DFT results

At the optB88-vdW//r2SCAN+rVV10 level, the reaction Ru(tmm)(CO)3 → Ru(tmm)(CO)2* + CO* (Ru(tmm)(CO)3 = tricarbonyl(trimethylenemethane)ruthenium) at a full inhibitor layer of isopropanol (bound by iPrOH → C3H7O* + ½ H2; 3.8 per nm²), less one molecule per cell, on bare Ru(0001) surface (1.57 nm² supercell) (remark: not checked against measurements; an unconfirmed saddle; the inhibitors move aside, over an unknown barrier) shows an apparent activation energy relative to the separated reactants of -2.27 eV, an activation energy from the adsorbed state of 0.21 eV and a transition-state destabilization by the inhibitor (positive if raised), inhibited minus uninhibited surface at their respective best sites of 0.88 eV.
According to optB88-vdW//r2SCAN+rVV10, the reaction N-H* + HfCl4 → N-HfCl3* + HCl at a full inhibitor layer of 2,2,6,6-tetramethyl-3,5-heptanedione (enol) (bound by Hthd + NH2* → C11H19O2* + NH3; 1.7 per nm²), less one molecule per cell, on amorphous Si$_{3}$N$_{4}$, surface groups: 4.3 NH$_{2}$/nm² + 4.3 NH/nm² (1.16 nm² supercell) (remark: not checked against measurements; its edge-sharing tetrahedra may be unusually reactive; one patch of a glass that a learned potential made; the reference layer relaxed to a lower form; the slab has a lower form) has an apparent activation energy relative to the separated reactants of -0.81 eV, an activation energy from the adsorbed state of 1.19 eV, a transition-state destabilization by the inhibitor (positive if raised), inhibited minus uninhibited surface at their respective best sites of 0.42 eV, a reaction energy from the separated reactants to the adsorbed products of -1.12 eV and a reaction energy between isolated reactants and isolated products of -0.64 eV.
At the r2SCAN+rVV10 level, the reaction MoO2Cl2 → MoO2Cl* + Cl* at a full inhibitor layer of butylphosphonic acid (bound by BuPO3H2 → PC4H10O3* + ½ H2; 5.9 per nm²) on bare Mo(110) (1.54 nm² cell) (remark: not checked against measurements; from a constrained structure, not a true saddle; its electronic state is in doubt; the inhibitors move aside, over an unknown barrier) shows an apparent activation energy relative to the separated reactants of 4.71 eV.
According to r2SCAN+rVV10, the reaction O-[C5H13O2Si]* + MoCl5 → O-MoCl4* + [C5H13O2Si]Cl* at a full inhibitor layer of trimethoxy(propyl)silane (bound by Si(nPr)(OMe)3 + H* → SiC5H13O2* + CH4O; 2.0 per nm²), less one molecule per cell, on amorphous TiO$_{2}$ film surface with an areal OH density of 4.1/nm² (1.46 nm² supercell) (remark: not checked against measurements; from a constrained structure, not a true saddle; one patch of a glass that a learned potential made; the true top may be higher) has an apparent activation energy relative to the separated reactants of -0.20 eV and an activation energy from the adsorbed state of 1.25 eV.
According to ωB97M-V//r2SCAN+rVV10, the reaction O-[C3H9Si]* + Hf(NEtMe)4 → O-Hf(NEtMe)3* + [C3H9Si]NEtMe (Hf(NEtMe)4 = tetrakis(ethylmethylamido)hafnium) at a full inhibitor layer of (dimethylamino)trimethylsilane (bound by SiMe3(NMe2) + H* → SiC3H9* + C2H7N; 2.5 per nm²), less one molecule per cell, on amorphous HfO$_{2}$ film surface with an areal OH density of 6.7/nm² (1.19 nm² supercell) (remark: not checked against measurements; one patch of a glass that a learned potential made; other bonds change too) has an apparent activation energy relative to the separated reactants of -0.10 eV, a reaction energy from the separated reactants to the adsorbed products of -1.66 eV and a reaction energy between isolated reactants and isolated products of -0.74 eV.
According to rev-vdW-DF2//r2SCAN+rVV10, the reaction pyrrole → NC4H4* + H* (by N-H scission, opening one of the surface's Si-O bonds) on amorphous SiO$_{2}$ film surface with an areal OH density of 4.1/nm² (1.45 nm² supercell) (remark: r2SCAN+rVV10 missed its lab check on barriers; one patch of a glass that a learned potential made; the slab has a lower form) has an apparent activation energy relative to the separated reactants of 1.27 eV.
At the HSE06-D3(BJ)//r2SCAN+rVV10 level, the reaction [C5H7O2]* + Mo(C6H6)2 → [C5H7O2]Mo(C6H6)* + C6H6 at a full inhibitor layer of acetylacetone (enol) (bound by Hacac + OH* → C5H7O2* + H2O; 3.6 per nm²), less one molecule per cell, on amorphous Al$_{2}$O$_{3}$ film surface with an areal OH density of 7.2/nm² (1.11 nm² supercell) (remark: not checked against measurements; a lower path may exist; a structure isn't fully relaxed; an unconfirmed saddle; one patch of a glass that a learned potential made; the slab has a lower form) shows an apparent activation energy relative to the separated reactants of 2.03 eV.
According to rev-vdW-DF2//r2SCAN+rVV10, the reaction Hf(NMe2)4 → Hf(NMe2)3* + NMe2* (Hf(NMe2)4 = tetrakis(dimethylamido)hafnium) at a full inhibitor layer of ethanethiol (bound by EtSH → C2H5S* + ½ H2; 6.1 per nm²) on bare W(110) (1.48 nm² cell) (remark: not checked against measurements; from a constrained structure, not a true saddle; the inhibitors move aside, over an unknown barrier) has an apparent activation energy relative to the separated reactants of 3.61 eV, an activation energy from the adsorbed state of 4.03 eV and a transition-state destabilization by the inhibitor (positive if raised), inhibited minus uninhibited surface at their respective best sites of 6.61 eV.
At the r2SCAN+rVV10 level, the reaction RuO4 → RuO3* + O* at a full inhibitor layer of butanethiol (bound by BuSH → C4H9S* + ½ H2; 5.6 per nm²) on clean (100) surface of TiN (1.78 nm² supercell) (remark: not checked against measurements; a surface atom is drawn up, over an unknown barrier; from a constrained structure, not a true saddle; other bonds change too; the inhibitors move aside, over an unknown barrier; the reference layer relaxed to a lower form; the top may be a constrained point on the way into the layer) shows an apparent activation energy relative to the separated reactants of 0.72 eV and a transition-state destabilization by the inhibitor (positive if raised), inhibited minus uninhibited surface at their respective best sites of 7.71 eV.
At the HSE06-D3(BJ)//r2SCAN+rVV10 level, the reaction Mo(NtBu)2(NMe2)2 → Mo(NtBu)2(NMe2)* + NMe2* (Mo(NtBu)2(NMe2)2 = bis(tert-butylimido)bis(dimethylamido)molybdenum) on amorphous MoO3 with 4.1 OH per nm² (a model of molybdenum's native oxide) (1.46 nm² cell) (remark: r2SCAN+rVV10 missed its lab check on barriers; from a constrained structure, not a true saddle; one patch of a glass that a learned potential made) shows an apparent activation energy relative to the separated reactants of -0.67 eV.
At the rev-vdW-DF2//r2SCAN+rVV10 level, the reaction HfCl4 → HfCl3* + Cl* at a full inhibitor layer of 3-hexyne (bound by hexyne → C6H9* + ½ H2; 2.7 per nm²) on bare Cu(111) surface (1.48 nm² supercell) (remark: not checked against measurements; the inhibitors move aside, over an unknown barrier) shows an apparent activation energy relative to the separated reactants of -0.24 eV, an activation energy from the adsorbed state of 0.41 eV, a transition-state destabilization by the inhibitor (positive if raised), inhibited minus uninhibited surface at their respective best sites of 0.40 eV and a reaction energy from the separated reactants to the adsorbed products of -0.35 eV.
At the HSE06-D3(BJ)//r2SCAN+rVV10 level, the reaction MoCl5 → MoCl4* + Cl* at a full inhibitor layer of butanethiol (bound by BuSH + OH* → C4H9S* + H2O; 3.0 per nm²), less one molecule per cell, on m-ZrO$_{2}$(-111) hydroxylated with 4.5 bridging OH nm⁻² (1.33 nm² supercell) (remark: not checked against measurements; from a constrained structure, not a true saddle; the true top may be higher) shows an apparent activation energy relative to the separated reactants of -1.52 eV, an activation energy from the adsorbed state of 1.05 eV and a transition-state destabilization by the inhibitor (positive if raised), inhibited minus uninhibited surface at their respective best sites of 1.89 eV.